LC-ωPBE-D3(BJ)/SMD//B3LYP-D4 gives the aqueous cleavage of the Si-Si bond of SiH(OSiH3)2-SiH3 (a cluster model of silicon's native oxide) by F⁻ (3 further explicit waters, etchant at 1 mol/L, associative path) (remark: this method missed its lab check) a Gibbs energy of the reactant complex relative to the separated reactants (25 °C) of 40.8 kJ/mol, a Gibbs energy of the first transition state relative to the separated reactants (Si-F forms, 25 °C) of 47.5 kJ/mol, a Gibbs energy of the first intermediate relative to the separated reactants (adduct, 25 °C) of 32.1 kJ/mol, a Gibbs energy of the second intermediate relative to the separated reactants (with the bond broken and a new group on the center, 25 °C) of 61.1 kJ/mol, a Gibbs energy of the third transition state relative to the separated reactants (Si-O forms, 25 °C) of 75.6 kJ/mol and a Gibbs energy of the third intermediate relative to the separated reactants (with the bond broken and a new group on the center, 25 °C) of 72.5 kJ/mol.
LC-ωPBE-D3(BJ)/SMD//B3LYP-D4 predicts that Si–Br bond scission via acid hydrolysis with H3O⁺(aq) in the post-halogen-etch silicon model cluster Si(SiH3)3–Br (3 further explicit waters, etchant at 1 mol/L, associative path) (remark: this method missed its lab check; a structure keeps a stray imaginary mode; probably too high, as the hydronium must stay beside the bond) has a Gibbs energy of the reactant complex relative to the separated reactants (25 °C) of 30.6 kJ/mol.
ωB97M-V/C-PCM//B3LYP-D4 predicts that the silicon nitride wet-etch step in which aqueous F⁻ with NH4⁺ breaks the Si-N bond of the model cluster Si(NHSiH3)2F-NHSiH3 (3 further explicit waters, etchant at 1 mol/L, its parts already together, associative path) (remark: this method missed its lab check) has a Gibbs energy of the reactant complex relative to the separated reactants (25 °C) of 27.8 kJ/mol, a Gibbs energy of the first transition state relative to the separated reactants (Si-F forms, 25 °C) of 48.7 kJ/mol, a Gibbs energy of the first intermediate relative to the separated reactants (adduct, 25 °C) of 5.6 kJ/mol, a Gibbs energy of the second transition state relative to the separated reactants (H transfer, 25 °C) of 34.1 kJ/mol, a Gibbs energy of the second intermediate relative to the separated reactants (adduct, 25 °C) of 21.6 kJ/mol and a Gibbs energy of the third transition state relative to the separated reactants (Si-N breaks, 25 °C) of 33.6 kJ/mol.
ωB97M-V/C-PCM//B3LYP-D4 predicts that the aqueous cleavage of the Ge-H bond of Ge(GeH3)2F-H (a cluster model of germanium) by HF (3 further explicit waters, etchant at 1 mol/L, associative path) (remark: this method missed its lab check) has a Gibbs energy of the reactant complex relative to the separated reactants (25 °C) of 35.9 kJ/mol, a Gibbs energy of the intermediate relative to the separated reactants (adduct, 25 °C) of 54.1 kJ/mol, a Gibbs energy of the second transition state relative to the separated reactants (Ge-H breaks and H transfer, 25 °C) of 130.5 kJ/mol and a Gibbs energy of the product complex relative to the separated reactants (25 °C) of -2.6 kJ/mol.
ωB97M-V/C-PCM//B3LYP-D4 predicts that wet-chemical scission of the organosilicate low-k model compound Si(OSiH3)2(CH3)–OSiH3 at its Si–O bond by HF combined with HCl in aqueous medium (3 further explicit waters, etchant at 1 mol/L, its parts already together, associative path) (remark: this method missed its lab check) has a Gibbs energy of the reactant complex relative to the separated reactants (25 °C) of 30.5 kJ/mol, a Gibbs energy of the first transition state relative to the separated reactants (Si-F forms and 3 H transfers, 25 °C) of 84.2 kJ/mol, a Gibbs energy of the first intermediate relative to the separated reactants (adduct, 25 °C) of 55.8 kJ/mol, a Gibbs energy of the second intermediate relative to the separated reactants (adduct, 25 °C) of 56.8 kJ/mol and a Gibbs energy of the product complex relative to the separated reactants (25 °C) of 20.3 kJ/mol.
DLPNO-CCSD(T)/CBS//B3LYP-D4 plus ωB97M-V/SMD solvation gives F⁻-mediated splitting of Si(NH2)3-NHBH2 (SiBN model cluster) at its Si–N bond under aqueous conditions (3 further explicit waters, etchant at 1 mol/L, associative path) (remark: this method missed its lab check) a Gibbs energy of the reactant complex relative to the separated reactants (25 °C) of 27.7 kJ/mol, a Gibbs energy of the first transition state relative to the separated reactants (Si-F forms, 25 °C) of 73.5 kJ/mol, a Gibbs energy of the intermediate relative to the separated reactants (adduct, 25 °C) of 39.5 kJ/mol, a Gibbs energy of the second transition state relative to the separated reactants (Si-N breaks and H transfer, 25 °C) of 119.8 kJ/mol and a Gibbs energy of the product complex relative to the separated reactants (25 °C) of -10.4 kJ/mol.
ωB97M-V/SMD//B3LYP-D4 gives splitting of Si(CH3)2(OH)–OSiH3 (a cluster mimicking low-k organosilica) at the Si–O bond by OH⁻ under aqueous conditions (3 further explicit waters, etchant at 1 mol/L, associative path) (remark: this method missed its lab check) a Gibbs energy of the reactant complex relative to the separated reactants (25 °C) of -3.2 kJ/mol, a Gibbs energy of the first transition state relative to the separated reactants (Si-O forms, 25 °C) of 58.1 kJ/mol, a Gibbs energy of the intermediate relative to the separated reactants (adduct, 25 °C) of 46.5 kJ/mol, a Gibbs energy of the second transition state relative to the separated reactants (Si-O breaks, 25 °C) of 53.0 kJ/mol and a Gibbs energy of the product complex relative to the separated reactants (25 °C) of -2.4 kJ/mol.
ωB97M-V/C-PCM//B3LYP-D4 gives the aqueous cleavage of the Si-C bond of Si(OH)3-CH=CH2 (a cluster model of a low-k film, as made or after a plasma) by water (3 further explicit waters, in pure water, direct path with no adduct) (remark: this method missed its lab check) a Gibbs energy of the reactant complex relative to the separated reactants (25 °C) of 13.0 kJ/mol, a Gibbs energy of the transition state relative to the separated reactants (Si-O forms, Si-C breaks and 4 H transfers, 25 °C) of 172.7 kJ/mol and a Gibbs energy of the product complex relative to the separated reactants (25 °C) of -78.0 kJ/mol.
ωB97M-V/C-PCM//B3LYP-D4 predicts that the aqueous cleavage of the B-O bond of B(OH)2-OSi(OH)3 (a cluster model of borosilicate glass) by F⁻ with NH4⁺ (3 further explicit waters, etchant at 1 mol/L, its parts already together, associative path) (remark: this method missed its lab check) has a Gibbs energy of the reactant complex relative to the separated reactants (25 °C) of 4.6 kJ/mol, a Gibbs energy of the first transition state relative to the separated reactants (B-F forms, 25 °C) of 35.2 kJ/mol, a Gibbs energy of the intermediate relative to the separated reactants (adduct, 25 °C) of -5.0 kJ/mol, a Gibbs energy of the second transition state relative to the separated reactants (B-O breaks, 25 °C) of 54.2 kJ/mol and a Gibbs energy of the product complex relative to the separated reactants (25 °C) of 1.3 kJ/mol.
r²SCAN-D4/SMD//B3LYP-D4 predicts that the aqueous cleavage of the Si-N bond of SiH3-NHSiH3 (a cluster model of hydrogen-rich nitride or polysilazane) by F⁻ (3 further explicit waters, etchant at 1 mol/L, associative path) (remark: this method missed its lab check) has a Gibbs energy of the reactant complex relative to the separated reactants (25 °C) of 19.1 kJ/mol, a Gibbs energy of the first transition state relative to the separated reactants (Si-F forms, 25 °C) of 38.0 kJ/mol, a Gibbs energy of the first intermediate relative to the separated reactants (adduct, 25 °C) of 35.5 kJ/mol, a Gibbs energy of the second transition state relative to the separated reactants (H transfer, 25 °C) of 51.3 kJ/mol, a Gibbs energy of the second intermediate relative to the separated reactants (adduct, 25 °C) of 46.0 kJ/mol and a Gibbs energy of the product complex relative to the separated reactants (25 °C) of 10.3 kJ/mol.
LC-ωPBE-D3(BJ)/SMD//B3LYP-D4 gives aqueous Y-O scission with H2O2 as the etching species (no O-O cleavage, Y(OH)2(H2O)-OY(OH)2(H2O) cluster for Y2O3) (3 further explicit waters, etchant at 1 mol/L, a path on which the metal first binds the new group) (remark: this method missed its lab check; includes the metal's uptake of water; the metal may hold too few waters; forms with a further bridge, which can be much lower, were left out) a Gibbs energy of the reactant complex relative to the separated reactants (25 °C) of -45.4 kJ/mol, a Gibbs energy of the first transition state relative to the separated reactants (Y-O forms, 25 °C) of -34.8 kJ/mol, a Gibbs energy of the first intermediate relative to the separated reactants (with the bond whole and a new group other than water on the metal, 25 °C) of -36.2 kJ/mol, a Gibbs energy of the second transition state relative to the separated reactants (2 H transfers, 25 °C) of -26.2 kJ/mol, a Gibbs energy of the second intermediate relative to the separated reactants (with the bond whole and a new group other than water on the metal, 25 °C) of -68.8 kJ/mol and a Gibbs energy of the third transition state relative to the separated reactants (Y-O breaks, 25 °C) of -19.2 kJ/mol.
ωB97M-V/SMD//B3LYP-D4 predicts that the aqueous oxidation of the Si-Si bond of SiH2(OH)-Si(GeH3)3 (a cluster model of SiGe) by peracetic acid (3 further explicit waters, etchant at 1 mol/L, multistep oxidation) (remark: this method missed its lab check) has a Gibbs energy of the reactant complex relative to the separated reactants (25 °C) of 21.5 kJ/mol, a Gibbs energy of the intermediate relative to the separated reactants (adduct, 25 °C) of 67.6 kJ/mol, a Gibbs energy of the second transition state relative to the separated reactants (Si-O forms, Si-Si breaks and O-O breaks, 25 °C) of 79.7 kJ/mol and a Gibbs energy of the product complex relative to the separated reactants (25 °C) of -493.9 kJ/mol.